Li5NCl2 (R-3m) by r2SCAN shifted to the HSE06 gap -> refractive index n (λ → ∞) 1.84, high-frequency dielectric constant 3.39, refractive index at a wavelength of 589 nm 1.90, optical anisotropy Δn in the long-wavelength limit 0.026, birefringence Δn at 589 nm 0.020, Abbe value 18
Ga3BN4 (Cm) by r2SCAN shifted to the HSE06 gap -> refractive index n (λ → ∞) 2.23, high-frequency dielectric constant 4.96, refractive index at a wavelength of 589 nm 2.28, optical anisotropy Δn in the long-wavelength limit 0.038, birefringence Δn at 589 nm 0.042, Abbe value 30